According to RPBE//r²SCAN+rVV10, the ligand transfer F* + GaCl3 → Cl* + GaFCl2, which hands Cl to a top Al atom (originally bonded to 2 O and 2 F) on fluorinated (0001)-oriented alpha-phase Al2O3, fluorine areal density 10.2×10¹⁴ cm⁻² (in-plane supercell area: 1.37 nm2) (remark: r2SCAN+rVV10 missed its lab check on barriers; a higher saddle may lie on the way; the starting site has a lower form) has an activation barrier (from the adsorbed state) of 0.76 eV, a transition-state energy (relative to the separated reactants) of 0.62 eV and a reverse barrier (from the adsorbed products) of 0.17 eV.
At the HSE06-D3(BJ)//r²SCAN+rVV10 level, the reaction O-Co(C5H5)* + N2H4 → O-Co(NHNH2)* + CpH (co-reactant's ligand exchange; following O-H* + CoCp2 → O-Co(C5H5)* + CpH; the grafted Co is bonded to one O and one OH of the surface) on α-cristobalite SiO2(101) with 4.9 single silanols per nm² (1.63 nm² cell) (remark: r2SCAN+rVV10 missed its lab check on barriers; a lower path may exist; a spin crossing wasn't calculated; the reference surface isn't in its lowest form) shows an activation barrier (largest rise from a minimum to a saddle) of 2.06 eV and a reverse barrier (largest rise from a minimum to a saddle) of 0.68 eV.
At the rev-vdW-DF2//r²SCAN+rVV10 level, the etch step (*Cl)3(*O)(*OH)HfCl → the surface without it + HfCl4(g) (HfCl4 leaving; once the site has reacted with 4 HCl) on unmodified (001) face of monoclinic-phase HfO2 (in-plane supercell area: 1.06 nm2) (remark: not checked against measurements; a lower path may exist; it's only for a move to another site; the saddle may be that of another motion; the surface is metastable, as it has a lower form) shows an activation barrier (from an intermediate) of 0.48 eV.
According to HSE06-D3(BJ)//r²SCAN+rVV10, the etch step (*N)2(*NH)SiF + FNO(g) → (*N)2SiF2 + *NH(NO) (FNO breaking the Si-N back bond (to *NH)) on (0001) face of beta-Si3N4 bearing 6.0 fluorine atoms and 6.0 NH groups per square nanometer (lateral cell size: 1.50 nm²) (remark: r2SCAN+rVV10 missed its lab check on barriers; a lower path may exist) has an activation barrier (from the adsorbed state) of 1.39 eV, a transition-state energy (relative to the separated reactants) of 1.13 eV, a reverse barrier of 0.37 eV and an overall barrier (largest rise from any state to a later one) of 1.39 eV.
At the HSE06-D3(BJ)//r²SCAN+rVV10 level, the reaction Si(SiH3)4(g) + H* → Si(SiH3)3* + SiH4(g) (exchange with a surface group; the two bonds swap partners) at a surface Si atom on H-passivated Si(111) (1.15 nm² simulation cell) (remark: not checked against measurements) shows an activation barrier (from the adsorbed state) of 2.52 eV, a transition-state energy (relative to the separated reactants) of 1.98 eV, a reverse barrier (from the adsorbed products) of 2.84 eV and an overall barrier (largest rise from any state to a later one, desorption included) of 2.52 eV.
At the HSE06-D3(BJ)//r²SCAN+rVV10 level, the etch step (*Ge)3GeBr + H(g) → (*Ge)2GeHBr + *Ge• (H• breaking the Ge-Ge back bond) on slab of Ge(111) whose top-layer atoms are each capped with one Br (lateral cell size: 1.25 nm²) (remark: this method missed its lab check on barriers; a lower path may exist; for an etchant aimed at that atom, though a free one may go elsewhere; semilocal DFT tends to lower or remove radicals' barriers; the saddle may be that of another motion) shows an activation barrier (from the adsorbed state) of 0.28 eV, a transition-state energy (relative to the separated reactants) of 0.25 eV and an overall barrier (largest rise from any state to a later one) of 0.28 eV.